BaScO3 (barium scandium oxide) in Pm-3m by DFT (PBEsol) -> electron-phonon coupling constant λ 0.370, electrons' mean free path at 300 K 2.878 nm